Calculated properties

Within HSE06, a neutral Br-on-Pb antisite in BaPbHgO2Br2 [Cm] (28-atom cell) is found to have a calculated widest gap near the Fermi level of 1.738 eV, a calculated gap between filled and empty levels of 1.738 eV, a net spin moment of the cell of 1 μB and a largest spin moment on one atom of 0.536 μB.
Within MACE-MPA-0 (machine-learned potential), MnNi9Pt2 [P-3m1, no. 164] is found to have an elastic constant C44 of 80.44 GPa, a Poisson's ratio (Hill average) of 0.302, a longitudinal speed of sound in a polycrystal of 5.413 km/s, a transverse speed of sound in a polycrystal of 2.882 km/s and an elastic Debye temperature of 418.9 K.
Within r2SCAN+SOC, a neutral Cu-on-La antisite defect in Cu2GaLaSn [P4/nmm, no. 129] (30 atoms per supercell) is found to have a density of states within about 0.4 eV of the Fermi level of 0.418 states/eV per atom.
Pd substituting for Ni (9-fold site) in a sheet of TaNi2Te3 (1 in 12) was studied in WC (remark: doubtful: it includes the strain energy of another functional's geometry), where its substitution energy equals 0.06 eV.
Li2TaNbO6 [R3] was studied in HSE06, where its calculated widest gap near the Fermi level equals 5.148 eV and its calculated gap between filled and empty levels equals 5.148 eV.
Within PBEsol, a neutral Se vacancy (next to 1 Pt and 2 Sn) in a sheet of PtS4Se2Sn2 (pure-element reservoirs, 27-atom supercell) is found to have a defect formation energy of 1.61 eV.
ordered AlP0.5As0.5 (11-20) [R-3m, no. 166] (7.2 Å thick film) was studied in PBEsol, where its work function equals 4.89 eV.
Cd incorporated on the Mg sublattice in AgCaLaMg [P4mm, no. 99] (site fraction 1/8) was studied in PET-MAD-S 1.6 (machine-learned potential), where its substitution energy equals -0.54 eV.
A neutral Zr vacancy in a sheet of Te3Zr (32-atom cell, Te-rich growth conditions) was studied in LDA (remark: doubtful: it includes the strain energy of another functional's geometry), where its defect formation energy equals 1.66 eV.
Within HSE06, a neutral Fr vacancy in FrO2Y [P6_3/mmc, no. 194] (32 atoms per supercell) is found to have a calculated widest gap near the Fermi level of 3.833 eV, a net spin moment of the cell of 1 μB and a largest spin moment on one atom of 0.088 μB.
HfPo (001) [Fm-3m, no. 225] (8.9 Å thick film) was studied in PBEsol+SOC, where its work function equals 3.53 eV.
Cr incorporated on the Al sublattice in cubic AlN [F-43m, no. 216] (site fraction 1/27) was studied in PET-OMat-S (machine-learned potential), where its substitution energy equals 3.17 eV.
A neutral Ge-on-B antisite defect in B2Cr5Ge [I4/mcm, no. 140] (32 atoms per supercell) was studied in HSE06, where its density of states within about 0.4 eV of the Fermi level equals 0.586 states/eV per atom.
Within r²SCAN, Au substituting for Nb in monoclinic AlNbO4 [C2/m] (1 in 6) (remark: doubtful: two programs disagree under PBEsol) is found to have a substitution energy of 12.93 eV.
CuNiP2Sr (100) [I-4m2, no. 119] (12.0 Å thick film) was studied in r²SCAN, where its calculated band gap equals 0.00 eV.
O3ScY (10-11) [R-3, no. 148] (18.2 Å thick film) was studied in MACE-MPA-0+D3(BJ) (machine-learned potential), where its surface energy equals 1.97 J/m2.